Simulation summary

InGaZnO4 (amorphous), In atom (bonded to 5 O; 3.92 Å from the defect) at interstitial H (charge -1; as a hydroxyl; nearest metals Ga at 2.5 Å, Ga at 2.7 Å, In at 2.7 Å, Zn at 2.7 Å and Ga at 2.8 Å)
functional: r2SCAN
remark: such values missed their lab check, which had only other elements; a learned potential made the glass; it may ionize in a larger cell; metals trap two of the electrons, and in HSE06 such forms are almost never as stable as charge +1; includes a lasting rearrangement of the glass; the sign means little, as η is near 1
¹¹⁵In nuclear quadrupole coupling constant (C_Q): -55 MHz
EFG asymmetry parameter η: 0.98